Calculated properties

compound, case, functional, remark, result
amorphous SiO₂ with a surface OH density of 4.1 nm⁻², "C atom (in a molecule with no bond to the surface; bonded to 3 H and C; one of 2 alike) of intact adsorbed iPrOH, areal coverage of 0.69 per square nanometer", PBEsol ΔSCF on r²SCAN+rVV10 geometries, "not checked against measurements; one small patch, and a learned potential made the glass; the surface is metastable, as it has a lower form", "C 1s BE shift relative to C bonded to 3 H and C in isolated gas-phase IPA, 2-atom average -0.59 eV"
amorphous Al₂O₃ with a surface OH density of 7.2 nm⁻², "C atom (in C12H33N4Zr; bonded to 3 H and N; one of 4 alike) of reacted Zr(NEtMe)4 (turned into C12H33N4Zr (with H from the slab, on O)), areal coverage of 0.45 per square nanometer", r²SCAN ΔSCF on r²SCAN+rVV10 geometries, "not checked against measurements; one small patch, and a learned potential made the glass; the surface is metastable, as it has a lower form; other products may be lower", "C 1s core-level binding-energy shift relative to C bonded to 3 H and N in gaseous Zr(NEtMe)4, averaged over 4 such atoms 0.07 eV; initial-state part of the C 1s shift (relative to C bonded to 3 H and N in gaseous Zr(NEtMe)4, a mean over 4 such atoms) 0.61 eV; final-state (screening) part of the C 1s shift (relative to C bonded to 3 H and N in gaseous Zr(NEtMe)4, a mean over 4 such atoms) -0.54 eV"
pristine monoclinic ZrO₂(-111), "C atom (in C4H9O; bonded to 3 H and C; one of 3 alike) of reacted tBuOH (split into C4H9O (on Zr) and H (on O)), areal coverage of 0.75 per square nanometer", HSE06 ΔSCF on r²SCAN+rVV10 geometries, not checked against measurements; other products may be lower, core-level C 1s binding-energy shift (relative to C bonded to 3 H and C in gaseous tBuOH) -0.86 eV